OH-terminated α-cristobalite SiO₂(101) with 4.9 single Si-OH groups per nm², band of the bend of OH bonded to Ga (2 modes per cell) at the reacting site before the step Ga-O-H* + HfCl4 → Ga-O-HfCl3* + HCl (earlier: GaMe3 binds at O-H and loses Me as CH4, then H2O replaces the grafted group's Me with OH, releasing CH4 (twice)), 1.6 nm² per periodic cell
functional: r²SCAN+rVV10
remark: not checked against measurements
out-of-plane IR intensity per cell: 11 km/mol